{"formula": "RuPdGa2", "sg": "P4/mmm", "xc": "HSE06", "electronic DOS in a window of about ±0.2 eV centered on the Fermi energy [states/eV per atom]": 0.176, "avg. Fermi velocity vF [10⁵ m/s]": 9.661}
{"formula": "γ′-Co3Ta", "xc": "HSE06", "electronic DOS in a window of about ±0.4 eV centered on the Fermi energy [states/eV per atom]": 0.394}
{"formula": "CdZn2SeTe2", "sg": "I-4m2", "xc": "TASK", "directionally averaged hole effective mass (harmonic mean) [m_0]": 0.292}
{"formula": "Ir2RuY4", "sg": "R-3m", "case": "Ir_i^×, 28-atom cell, from the pure elements", "xc": "r2SCAN", "E_form [eV]": -1.11}
{"formula": "NbS2H", "sg": "R3m", "case": "2D sheet, 1 layer", "xc": "HSE06+D3", "cleavage energy Ecl [J/m^2]": 0.33}
{"formula": "MoHfSi", "sg": "Pnma", "xc": "r2SCAN", "enthalpy of formation [eV/atom]": -0.74}
{"formula": "Sc2CuS", "case": "(110) film, about 10 Å thick (on the ordered crystal's own axes), with Al for the outermost Sc", "xc": "HSE06", "electronic DOS in a window of about ±0.2 eV centered on the Fermi energy [states/eV per atom]": 0.450}
{"formula": "Rh3Mg2Si", "sg": "Cmmm", "xc": "r²SCAN+SOC", "electronic DOS in a window of about ±0.4 eV centered on the Fermi energy [states/eV per atom]": 0.231}
{"formula": "GaS", "sg": "R-3m", "case": "Bi_S, 1 in 26", "xc": "LDA", "remark": "doubtful: it includes the strain energy of another functional's geometry", "energy of substitution [eV]": 2.84}
{"formula": "GaCu2Mn (110)", "sg": "Fm-3m", "case": "6.2 Å film", "xc": "PBEsol", "remark": "doubtful", "spin polarisation near the Fermi level [%]": -26.08}
{"formula": "Co4TaZr", "sg": "F-43m", "case": "Ta_Zr^×, 24-atom cell", "xc": "MS0", "electronic DOS in a window of about ±0.4 eV centered on the Fermi energy [states/eV per atom]": 0.787, "spin polarisation near the Fermi level [%]": 30.54, "total magnetic moment per cell [Bohr magnetons]": 19.09, "largest atomic spin magnetic moment [Bohr magnetons]": 1.290}
{"formula": "Cu6Ba3SiGe2", "sg": "C2/m", "xc": "r2SCAN", "electronic DOS in a window of about ±0.4 eV centered on the Fermi energy [states/eV per atom]": 0.388, "mixing enthalpy with respect to R-3m BaCu2Si and R-3m BaCu2Ge [meV/atom]": 0.299}
{"formula": "CaAuP", "sg": "P63/mmc", "case": "(11-20) surface, 8.5 Å film", "xc": "AM05", "VBM depth below vacuum [eV]": 3.89}
{"formula": "Pt3NiPd2Si4", "sg": "Amm2", "xc": "r2SCAN", "enthalpy of formation [eV/atom]": -0.49}
{"formula": "Sn3CuAu4", "sg": "P-6m2", "case": "Cu_Sn^× (site 2 of 2), 32-atom cell", "xc": "rev-vdW-DF2", "electronic DOS in a window of about ±0.4 eV centered on the Fermi energy [states/eV per atom]": 0.412}
{"formula": "BiZnCu", "sg": "Cmcm", "xc": "PET-OMAD-S (machine-learned potential)", "remark": "doubtful: it includes the strain energy of another functional's geometry", "enthalpy of formation [eV/atom]": 0.00}
{"formula": "PbAgCs2Br3Cl3", "sg": "Fmm2", "xc": "HSE06", "enthalpy of formation [eV/atom]": -1.31}
{"formula": "Au3Pd22Cu2Y9", "sg": "P1", "case": "middle pair", "xc": "SG4", "electronic DOS in a window of about ±0.4 eV centered on the Fermi energy [states/eV per atom]": 0.461}
{"formula": "Ni2Pd4Si7Ge", "sg": "Cm", "xc": "r2SCAN", "mass density [g/cc]": 6.421, "average distance from each atom to its closest neighbor [Å]": 2.362, "lattice parameter a [Å]": 17.67, "lattice parameter b [Å]": 3.743, "c lattice constant [Å]": 6.385, "lattice angle β of the conventional cell [°]": 95.64}
{"formula": "GaIn5P2Sb4", "sg": "Pmm2", "case": "Ga_i^×, 24-atom cell, from the pure elements", "xc": "r2SCAN", "remark": "doubtful", "E_form [eV]": 1.58}
{"formula": "NbBiSr2O6", "sg": "R3", "case": "V_O^× (4-fold site), 30-atom cell, from the pure elements", "xc": "r2SCAN", "E_form [eV]": 4.72}
{"formula": "SrSbO2Cl", "sg": "P21/m", "case": "(110) surface, 10.5 Å film", "xc": "WC", "electron affinity [eV]": 2.61}
{"formula": "Ag3AsS4", "sg": "Pmn21", "xc": "LDA", "directionally averaged hole effective mass (harmonic mean) [m_0]": 0.449}
{"formula": "CoIn3Au2Ni10", "sg": "Pmmm", "xc": "PBEsol", "computed energy gap [eV]": 0.00}